Simulation summary

transition-state theory on r2SCAN+rVV10 gives the reaction O-H* + AsH3 → O-AsH2* + H2 on amorphous SiO2 film surface with an areal OH density of 4.1/nm² (in-plane cell area 1.45 nm², pressure of the gas 10 Pa) (remark: this method missed its lab check on sticking probabilities; one patch of a glass that a learned potential made; the slab has a lower form; with estimated vibrations) an Arrhenius activation energy at 250 °C, relative to the adsorbed state of 2.70 eV, a log10 of the pre-exponential factor for the reaction from the adsorbed state in s⁻¹ at 250 °C of 12.0, a base-10 logarithm of the unimolecular rate constant from the adsorbed state in s⁻¹ at 250 °C of -14.0, a log10 of the back-reaction rate constant in s⁻¹ at 250 °C of -6.0 and a log10 of the reaction probability at 250 °C of -25.7.
ωB97M-V//ωB97X-D3(BJ) gives gaseous Si(NMe2)(OMe) (name: (dimethylamido)(methoxo)silicon) an energy of the relaxed cation relative to the cation at the neutral geometry of -0.55 eV.